{"compound": "NiCo₆Fe₂Lu₃", "space_group": "R-3m", "method": "PET-OMat-S (machine-learned potential)", "lowest optical phonon at the zone centre (negative if imaginary) [cm⁻¹]": 64.29}
{"compound": "MgY3Ga2", "space_group": "P4/mmm", "method": "hybrid DFT (HSE06)", "lowest optical phonon at the zone centre (negative if imaginary) [cm⁻¹]": 83.90}
{"compound": "Al₇AsSb₆", "space_group": "I-4m2", "method": "PET-OMAD-S (machine-learned potential)", "lowest optical phonon at the zone centre (negative if imaginary) [cm⁻¹]": 42.29}
{"compound": "W₅Ti₄Al", "space_group": "P4/mmm", "method": "DFT (PBEsol)", "lowest optical phonon at the zone centre (negative if imaginary) [cm⁻¹]": 41.24}
{"compound": "C₅H₅FAtN", "space_group": "P2₁/m", "method": "PET-MAD-S 1.6+D3(BJ) (machine-learned potential)", "lowest optical phonon at the zone centre (negative if imaginary) [cm⁻¹]": -32.33}
{"compound": "AgBaSi₆", "space_group": "P4/mmm", "method": "DFT (PBEsol)", "lowest optical phonon at the zone centre (negative if imaginary) [cm⁻¹]": 58.83}
{"compound": "CoAg2Cu", "space_group": "P4/mmm", "method": "BEEF-vdW", "lowest optical phonon at the zone centre (negative if imaginary) [cm⁻¹]": 80.17}
{"compound": "cyclohexasulfur (sulphur)", "method": "DFT (LDA)", "lowest optical phonon at the zone centre (negative if imaginary) [cm⁻¹]": 121.4}
{"compound": "HfPdCu", "space_group": "I4mm", "method": "DFT (PBEsol)", "lowest optical phonon at the zone centre (negative if imaginary) [cm⁻¹]": 140.6}
{"compound": "Ag₂MnMgCs₂S₄", "space_group": "C222", "method": "SevenNet-0+D3(BJ) (machine-learned potential)", "lowest optical phonon at the zone centre (negative if imaginary) [cm⁻¹]": 25.92}
{"compound": "C₂₀H₂₈I₂O₄", "space_group": "P2₁/c", "method": "HSE06+D3(BJ)", "lowest optical phonon at the zone centre (negative if imaginary) [cm⁻¹]": 20.11}
{"compound": "BiSnMg₈Ba₄As₆", "space_group": "I-42m", "method": "PET-OMat-S (machine-learned potential)", "lowest optical phonon at the zone centre (negative if imaginary) [cm⁻¹]": 33.69}
{"compound": "InAuSe₂", "space_group": "R-3m", "method": "vdW-DF2", "lowest optical phonon at the zone centre (negative if imaginary) [cm⁻¹]": 42.27}
{"compound": "Cr₃NbC₄", "space_group": "Pm-3m", "method": "PET-OMat-S (machine-learned potential)", "lowest optical phonon at the zone centre (negative if imaginary) [cm⁻¹]": -80.89}
{"compound": "Ni₄LaGe", "space_group": "Cmmm", "method": "MACE-MPA-0 (machine-learned potential)", "lowest optical phonon at the zone centre (negative if imaginary) [cm⁻¹]": 90.80}
{"compound": "RhCaSe₃", "space_group": "Cmcm", "method": "SevenNet-l3i5 (machine-learned potential)", "lowest optical phonon at the zone centre (negative if imaginary) [cm⁻¹]": 49.98}
{"compound": "SnMn₇", "space_group": "Fm-3m", "method": "PET-OMat-S (machine-learned potential)", "lowest optical phonon at the zone centre (negative if imaginary) [cm⁻¹]": 94.91}
{"compound": "SnGa₂Te", "space_group": "I-42d", "method": "PET-OMat-S (machine-learned potential)", "lowest optical phonon at the zone centre (negative if imaginary) [cm⁻¹]": 41.78}
{"compound": "Hg5Mg2S7", "space_group": "R-3m", "method": "SevenNet-l3i5 (machine-learned potential)", "lowest optical phonon at the zone centre (negative if imaginary) [cm⁻¹]": -94.88}
{"compound": "C15 LaNi2", "space_group": "Fd-3m", "method": "SevenNet-l3i5 (machine-learned potential)", "lowest optical phonon at the zone centre (negative if imaginary) [cm⁻¹]": 92.97}
{"compound": "C₁₈H₁₀F₃NO₆S₄", "space_group": "P-1", "method": "PET-OMat-S+D3(BJ) (machine-learned potential)", "lowest optical phonon at the zone centre (negative if imaginary) [cm⁻¹]": 32.93}
{"compound": "InAlAs2", "space_group": "P3m1", "system": "-3% biaxial strain in the (11-20) plane", "method": "hybrid DFT (HSE06)", "lowest optical phonon at the zone centre (negative if imaginary) [cm⁻¹]": 51.87}
{"compound": "In₂AuNi₅", "space_group": "I4/mmm", "method": "SevenNet-l3i5 (machine-learned potential)", "lowest optical phonon at the zone centre (negative if imaginary) [cm⁻¹]": 22.05}
{"compound": "CoGeF4", "space_group": "Pmn21", "method": "CHGNet 0.3.0 (machine-learned potential)", "remark": "doubtful: it relaxed to a cell whose proportions differ from the given one's by over 8%", "lowest optical phonon at the zone centre (negative if imaginary) [cm⁻¹]": 17.26}
{"compound": "InMn₂WB₄", "space_group": "Pmmm", "method": "PET-OMat-S (machine-learned potential)", "lowest optical phonon at the zone centre (negative if imaginary) [cm⁻¹]": 65.07}
{"compound": "Co₆WNb", "space_group": "P-3m1", "method": "PET-OMat-S (machine-learned potential)", "lowest optical phonon at the zone centre (negative if imaginary) [cm⁻¹]": 102.2}
{"compound": "Co3Ni5B8", "space_group": "Cm", "method": "PET-OMat-S (machine-learned potential)", "lowest optical phonon at the zone centre (negative if imaginary) [cm⁻¹]": 137.4}
{"compound": "TiNaPO₅", "space_group": "C2/c", "method": "SevenNet-0+D3(BJ) (machine-learned potential)", "lowest optical phonon at the zone centre (negative if imaginary) [cm⁻¹]": -115.5}
{"compound": "Sn₃CoBa", "space_group": "I4mm", "method": "SevenNet-l3i5 (machine-learned potential)", "lowest optical phonon at the zone centre (negative if imaginary) [cm⁻¹]": 61.31}
{"compound": "C₂₂H₁₈Cl₂N₂Pd", "space_group": "P-1", "system": "under 2 GPa", "method": "r2SCAN+D3(BJ)", "lowest optical phonon at the zone centre (negative if imaginary) [cm⁻¹]": 63.31}
{"compound": "Hg₃BeSTe₃", "space_group": "Amm2", "method": "PET-OMat-S (machine-learned potential)", "lowest optical phonon at the zone centre (negative if imaginary) [cm⁻¹]": 18.40}
{"compound": "AlFe₄Hf₅", "space_group": "P4/mmm", "method": "MACE-MPA-0 (machine-learned potential)", "lowest optical phonon at the zone centre (negative if imaginary) [cm⁻¹]": 41.46}